{"compound": "monoclinic ZrO2", "space_group": "P21/c", "system": "interstitial N, charge +2, spin 1/2, about C1 symmetry, nucleus: N with 2 O at 1.35 to 1.36 Å and 3 Zr at 2.41 to 2.93 Å, part of the defect and with the most spin", "method": "DFT-HSE06", "isotropic hyperfine parameter A_iso of ¹⁴N [MHz]": 44.6, "¹⁴N dipolar HFCC A_dip (A∥ = A_iso + 2A_dip) [MHz]": 42.3, "C_Q(¹⁴N) [MHz]": 5.12, "η": 0.38, "Voronoi atomic spin population ρ [electrons]": 0.670, "spin-up minus spin-down s occupation in the atom's PAW sphere [electrons]": 0.024}
{"compound": "transition state for diffusion of C into the Al-terminated θ-CuAl2(001) surface", "system": "C areal density 1.4 × 10¹⁴ cm⁻², lowest-energy subsurface site no deeper than 2.15 Å ↔ lowest-energy site at 2.15–4.3 Å depth", "method": "rev-vdW-DF2", "C vib. freq. (fixed host, lower of 2 modes ⊥ to path) [cm-1]": 476, "higher of the two C vibrational frequencies perpendicular to the path (host atoms fixed) [cm-1]": 579}
{"compound": "amorphous SiO2 surface at a coverage of 4.1 OH per nm²", "system": "Mo atom (bonded to O and 4 Cl, and to O of the surface) of intact adsorbed MoOCl4, coverage 0.69 × 10¹⁴ cm⁻²", "method": "r2SCAN+rVV10", "remark": "one small patch, and a learned potential made the glass; the surface is metastable, as it has a lower form", "d(Mo–O) [Å]": 1.65, "Mo-Cl bond length (min) [Å]": 2.27, "longest Mo–Cl bond [Å]": 2.39, "r(Mo_ads–O_surf) [Å]": 2.42, "vertical distance above the highest heavy atom of the adsorbate-free surface [Å]": 2.3}
{"compound": "CH3 adlayer on Si-terminated MnP-type RhSi(011) (b < a < c)", "system": "lateral cell area: 1.58 nm²", "method": "r2SCAN+rVV10//rev-vdW-DF2", "remark": "not checked against measurements", "average chemisorption or physisorption energy per adsorbate at 0.6 per nm², negative if bound [eV]": -2.59, "average chemisorption or physisorption energy per adsorbate at 2.5 per nm², negative if bound [eV]": -2.57, "average chemisorption or physisorption energy per adsorbate at 3.8 per nm², negative if bound [eV]": -2.52, "average chemisorption or physisorption energy per adsorbate at 5.1 per nm², negative if bound [eV]": -2.49, "average chemisorption or physisorption energy per adsorbate at 6.3 per nm², negative if bound [eV]": -2.31, "average chemisorption or physisorption energy per adsorbate at 7.6 per nm², negative if bound [eV]": -2.18}
{"compound": "a-In–Ga–Zn–O with cation ratio In:Ga:Zn = 4:1:1", "system": "O atom (bonded to 4 In at 2.13 to 2.28 Å) (the lower in coupling of 2 such), pristine structure from quench run 2", "method": "LAK on r2SCAN geometries", "remark": "such values missed their lab check; a learned potential made the glass", "¹⁷O quadrupolar coupling constant C_Q [MHz]": -1.64}
{"compound": "gaseous C2HF5", "system": "name: pentafluoroethane", "method": "ωB97M-V//ωB97X-D3(BJ)", "remark": "the ion is at best metastable", "C 2p character of the excess-electron orbital in the highly stretched anion [%]": 54, "F 2p character of the excess-electron orbital in the highly stretched anion [%]": 37, "share of the extra electron's orbital in the much stretched anion that lies outside the free atoms' occupied shells [%]": 4, "root-mean-square radius of the extra electron's orbital in the much stretched anion [Å]": 1.5}
{"compound": "melt-quenched amorphous InGaZnO4 (quench rate 270 K/ps)", "system": "O atom (bonded to 1 In, 1 Ga and 2 Zn at 1.85 to 2.41 Å), pristine structure from quench run 8", "method": "r2SCAN with semicore states", "remark": "such values missed their lab check; a learned potential made the glass", "¹⁷O quadrupolar coupling constant C_Q [MHz]": -2.48}
{"compound": "indium zinc oxide (amorphous, 1 In per 1 Zn)", "system": "O atom (bonded to 1 In and 3 Zn; 3.08 Å from the defect) at an O vacancy (charge +2; the missing O was bonded to 1 In and 3 Zn; nearest metals Zn at 1.9 Å, In at 2.1 Å, Zn at 2.2 Å, Zn at 3.1 Å and Zn at 3.2 Å)", "method": "DFT-r2SCAN", "remark": "such values missed their lab check; a learned potential made the glass; the sign means little, as η is near 1", "¹⁷O quadrupolar coupling constant C_Q [MHz]": 1.15, "quadrupole asymmetry parameter η": 0.95}